- Co1 V2 (I4/mcm): DFT-HSE06 DOS near E$_{F}$ (about ±0.4 eV) 0.708 states/eV per atom
- NbMoS2Se2 (Imm2), As substituting for S (next to 3 Nb), 1 in 8: vdW-DF DOS near E$_{F}$ (about ±0.4 eV) 0.409 states/eV per atom
- Zr3Ti2NbNi9 (Cm): BEEF-vdW DOS near E$_{F}$ (about ±0.4 eV) 0.900 states/eV per atom
- Pt5 S3 Se6 Te1 (P3m1), neutral Se vacancy (site 5 of 6), 45-atom host supercell: SOGGA11 DOS near E$_{F}$ (about ±0.4 eV) 0.305 states/eV per atom
- Ni7 Sn8 (P2/m), neutral Sn vacancy (next to 5 Ni and 1 Sn), 30-atom host supercell: DFT-r2SCAN DOS near E$_{F}$ (about ±0.4 eV) 0.469 states/eV per atom
- Rh3 Sn1 (P6$_{3}$/mmc), neutral antisite Sn on the Rh sublattice, 24-atom host supercell: SOGGA DOS near E$_{F}$ (about ±0.4 eV) 0.831 states/eV per atom
- Sc3SiC (Pm-3m), Ge substituting for Si, 1 in 8: DFT-r2SCAN DOS near E$_{F}$ (about ±0.4 eV) 0.424 states/eV per atom
- B4 Cr1 Fe2 Mg1 (Pmmm): HSEsol DOS near E$_{F}$ (about ±0.4 eV) 0.158 states/eV per atom, DOS spin polarization near E$_{F}$ 8.51 %, maximum local spin moment 2.184 Bohr magnetons
- Ag1 Al1 Y1 (P3m1), Mg at the Ag position, substituted fraction x = 1/18: HSEsol DOS near E$_{F}$ (about ±0.4 eV) 0.400 states/eV per atom
- Pt2 Te3 (R$\bar{3}$c), Au at the Pt position, substituted fraction x = 1/12: SOGGA11 DOS near E$_{F}$ (about ±0.4 eV) 0.458 states/eV per atom
- Nb1 S8 Ta1 W2 (P$\bar{6}$m2), N at the S position (site 2 of 4), substituted fraction x = 1/24: v2-sregTM DOS near E$_{F}$ (about ±0.4 eV) 0.392 states/eV per atom
- C5 Mo1 Ta2 Zr2 (C2/m), neutral Zr vacancy, 30-atom host supercell: optB88-vdW DOS near E$_{F}$ (about ±0.4 eV) 0.287 states/eV per atom
- Fe2 Nb2 Y1 (I4/mmm), neutral antisite Nb on the Fe sublattice, 25-atom host supercell: DFT-PBEsol DOS near E$_{F}$ (about ±0.4 eV) 0.832 states/eV per atom
- Ag1 Ca3 Mg2 (C2/m), neutral interstitial H atom, 36-atom host supercell: DFT-HSE06 DOS near E$_{F}$ (about ±0.4 eV) 0.607 states/eV per atom
- Cu3 Mg1 Sr3 (P2$_{1}$/m): r²SCAN+rVV10 DOS near E$_{F}$ (about ±0.4 eV) 0.571 states/eV per atom
- CaMgCu (P31m): DFT-r2SCAN DOS near E$_{F}$ (about ±0.4 eV) 0.574 states/eV per atom